Computed values

At the LDA on r2SCAN+rVV10 geometries level, a shorted capacitor of tetragonal (P4mm) BaTiO3 (001) between Rh-ended RhAl(001) electrodes (16 cation planes thick, ending in TiO2 below and BaO above, CsCl-type RhAl strained to fit the film, abrupt single-domain model, polarized toward the top interface, reached by spontaneous reversal from the opposite polarity) (remark: the same calculation in HSE06 missed its lab check; the electrode is strained by up to 5.7%; a band edge may be pinned at the Fermi level) shows an electron barrier height for polarization directed away from the interface of 0.19 eV, an electron Schottky barrier height with polarization pointing toward the interface of 0.33 eV, a p-type Schottky barrier with polarisation pointing away from the interface of 1.59 eV and a hole Schottky barrier height with polarization pointing toward the interface of 1.45 eV.